Calculated properties

PBEsol gives PdPt5Ag2 (space group Immm) (+1.6% uniaxial strain along [001], other dimensions held) a density of electronic states g(E) within roughly 0.2 eV on either side of the Fermi level of 0.965 states/eV per atom, an energy relative to the unstrained structure of 3.578 meV/atom and a uniaxial stress σ (positive in tension) of 4.517 GPa.

HSEsol gives YPt3P (space group P4mm) (-2% biaxial strain in the (001) plane) a mean atomic volume of 16.4 Å³ per atom.

HSE06 gives Ta3NbCr2 (space group P4/mmm) a density of electronic states g(E) within roughly 0.2 eV on either side of the Fermi level of 0.794 states/eV per atom.

LDA predicts that BeMgZn2Te4 (space group P-42m) has an E_form of -0.46 eV/atom.

HSE06 predicts that Y3TaS7 (space group Cmcm) (remark: doubtful: it includes the strain energy of another functional's geometry) has an E_form of -1.84 eV/atom.

MACE-MPA-0 (machine-learned potential) gives Bi₃Sb₃WO₁₂ (space group R3, rhombohedral) a v_t (polycrystal) of 1.562 km/s and a θ_D^el of 203.6 K.

GFN1-xTB (tight binding) gives Ga₆P₂As₃Sb (space group P4̄m2, tetragonal) (+3% biaxial strain in the (001) plane, other dimensions held) (remark: without LO-TO splitting) a highest Γ-point phonon frequency of 291 cm^-1.

PBEsol+D3(BJ) gives CsKNa₂Te₂ (space group P3̄m1, trigonal) a mean atomic volume of 33.5 Å³ per atom.